First-principles data

optB86b-vdW predicts that a sheet of WMo2ReSe8 [Pm] (1 layer) has an E_vac − EF of 3.9 eV. PBEsol gives a neutral As-on-Se antisite (site 1 of 2) in monoclinic Y₆GaAs₂Se₃ [C2/m] (36-atom cell) (remark: doubtful: it relaxed to a cell whose proportions differ from the given one's by over 8%) a near-Fermi-level density of states (DOS, window half-width ≈ 0.4 eV) of 0.311 states/eV per atom.